At the HSE06 level, a titanium–hydrogen defect pair (Ti(Hf)–H(i)) in ferroelectric orthorhombic hafnium oxide (charge +2, spin 1/2, about C1 symmetry, nucleus: Hf with 7 O at 2.03 to 2.23 Å, 3.17 Å from the atom with the most spin) (remark: hardly checked against measurements for such a metal; the electron may be partly the host's own; the isotropic part lacks core polarization) shows a ¹⁷⁷Hf Fermi contact hyperfine interaction of -6.50 MHz and a ¹⁷⁷Hf anisotropic hyperfine parameter b (A∥ = a + 2b) of -0.18 MHz.